Computed values

FeRhCoSi (F-43m) was studied in HSE06, where its magnetic moment per atom equals 1.5 μB/atom.

Mg3BN3 (P4/mmm) (+2.4% uniaxial strain along [001]) was studied in r2SCAN (remark: without LO-TO splitting), where its top zone-centre optical mode equals 1756 1/cm.